Calculated properties

| compound | space group | method | remark | result |
|---|---|---|---|---|
| InP/In₀.₇₅Ga₀.₂₅As₀.₄₃₇₅P₀.₅₆₂₅ on a (001) InP substrate | - | HSE06 + spin-orbit coupling | - | electron barrier from the first layer into the second -0.155 eV; hole barrier from the first layer into the second -0.230 eV; calculated first layer's gap 1.38 eV; calculated second layer's gap 0.999 eV |
| TiTe₂ contact to ML PtSe₂ | - | r2SCAN+rVV10 with HSE06 band edges | this method failed a lab check: a barrier's change between two contacts, against spectra | electron barrier 0.885 eV; hole barrier 0.856 eV |
| vertical BN/MoSeTe heterostructure of monolayers | - | r2SCAN+rVV10 with HSE06 band edges | this method failed a lab check: barrier for holes | hole barrier from the lower sheet into the upper 1.79 eV |
| Fm-3m Au(111) on Pnma SrCaGe(100) | - | r2SCAN+rVV10 with HSE06 band edges | this method failed a lab check: a barrier's change between two metals on one substrate | electron barrier 0.735 eV; hole barrier 0.121 eV |
| InSe(0001) (P6̄m2) covered by HfO₂(101) (P4₂/nmc) | - | r2SCAN+rVV10 with HSE06 band edges | - | valence offset (film less substrate) -2.18 eV; conduction offset (film less substrate) 3.02 eV |
| BAs(100) (F4̄3m) deposited on Ag₃PS₄(100) (Pmn2₁) | - | r2SCAN+rVV10 | - | work of separation 1.14 J/m²; shortest distance across 2.33 Å |
| ZnAl₂O₄(100) (Fd3̄m) covered by BaWO₄(001) (I4₁/a) | - | r2SCAN+rVV10 with HSE06 band edges | - | valence offset (film less substrate) -0.680 eV; conduction offset (film less substrate) -0.503 eV |
| YPd₃(100) (Pm3̄m) deposited on CaH₂(001) (Pnma) | - | r2SCAN+rVV10 | this method failed a lab check: work of separation | work of separation 1.82 J/m² |
| Pd(100) (Fm3̄m) deposited on Zn₂SnO₄(001) (Imma) [spinel (100)] | - | r2SCAN+rVV10 | - | shortest distance across 2.16 Å |
| Pm-3m TmAu(111) on Fm-3m Au(111) | - | r2SCAN+rVV10 | - | work of separation 3.05 J/m²; shortest distance across 2.80 Å; contact potential -2.53 eV |
| Pt(110) (Fm3̄m) deposited on Sr₂Ta₂O₇(010) (Cmcm) | - | r2SCAN+rVV10 with HSE06 band edges | this method failed a lab check: a barrier's change between two metals on one substrate | electron barrier 0.505 eV; hole barrier 3.85 eV |
| amorphous Al0.9P0.1O1.6 on GaN | - | dielectric-dependent PBE0 | a learned potential made the glass | calculated insulator gap 7.58 eV |
| vertical WSTe/PtSTe heterostructure of monolayers | - | HSE06 with r2SCAN's spin-orbit shift | - | calculated lower sheet's gap 1.23 eV; calculated upper sheet's gap 1.65 eV |
| Fe₁₀AlB₃ (111) surface | Fm3̄m, No. 225 | r²SCAN | - | surface energy 2.35 J/m2 |
| TlAgTe(001) (Pnma) deposited on Ba₃V₂O₈(0001) (R3̄m) | - | r2SCAN+rVV10 | - | work of separation 0.464 J/m²; shortest distance across 2.50 Å; interface dipole 1.88 eV |
| IrO₂(110) (P4₂/mnm) deposited on Ge(100) (Fd3̄m) | - | r2SCAN+rVV10 | - | shortest distance across 1.81 Å; interface dipole 1.60 eV |